Calculated properties

CaGeO8P2 (space group C2/m); DFT (LDA); energy of formation: -2.59 eV per atom
SrMgPdGe2 (space group I-4m2); DFT-r2SCAN; resistivity times mean free path, ρλ (along c): 21.05 10⁻¹⁶ Ω m²